With DFT-LDA, we obtain for AcLaTl$_2$TeSe$_3$ [Pm] (remark: doubtful: it includes the strain energy of another functional's geometry) an enthalpy of mixing ΔH$_{mix}$ from the P2/m end members AcLaTl$_2$Se$_4$ and AcLaTl$_2$Te$_4$ of 3.277 meV/atom.